Computed values

Calculations on neutral Pt on the Pd site (PtPd) in PdPtCo3 (R3m, No. 160) (35-atom supercell) with DFT (r2SCAN) yield a density of states within about 0.4 eV of the Fermi level of 0.898 states/eV per atom, a spin polarisation near the Fermi level of -67.32 %, a net spin moment of the cell of 44.55 μB and a largest spin moment on one atom of 2.110 μB.

With rVV10, we obtain for In substituting for Pb (InPb) (next to 3 Se) in CdPbSeTe (P1, No. 1) (1 of 9 replaced) a substitution energy of 0.24 eV.

With hybrid DFT (HSE06), we obtain for a (110) slab of full-Heusler PbPd2Sc (4.7 Å thick) a calculated band gap of 0.00 eV.

Calculations on Mn substituting for Fe (MnFe) (site 4 of 4) in Fe8Mo3Nb (P3m1, No. 156) (1 of 24 replaced) with hybrid DFT (HSE06) yield a density of states within about 0.4 eV of the Fermi level of 0.383 states/eV per atom, a spin polarisation near the Fermi level of 20.12 %, a net spin moment of the cell of 66.53 μB and a largest spin moment on one atom of 2.966 μB.